Hf2Ni4Cu3 in C2/m, (110) surface, no spin by DFT (r2SCAN) => surface energy 2.20 J m⁻²
ordered Mg₀.₈Cd₀.₂Se in #156, (10-10) surface by r2SCAN+rVV10 => surface energy 0.56 J m⁻²
Ir₇Al in #225, (111) surface by DFT (r2SCAN) => surface energy 2.34 J m⁻²
Ag₂HgSnSeS₃ in #1, (100) surface by r2SCAN+rVV10 (remark: perhaps lowered by a distortion) => surface energy 0.44 J m⁻²
Pr₂Sn₃Bi in #65, (151) surface by DFT (r2SCAN) => surface energy 0.76 J m⁻²
Bi₃In₃S₈ in #166, (10-11) surface by r2SCAN+rVV10 => surface energy 0.33 J m⁻²
CsSmCdSe₃ in #63, (011) surface by r2SCAN+rVV10 => surface energy 0.49 J m⁻²
Pr₂CuGa₇ in #99, (111) surface by DFT (r2SCAN) => surface energy 0.93 J m⁻²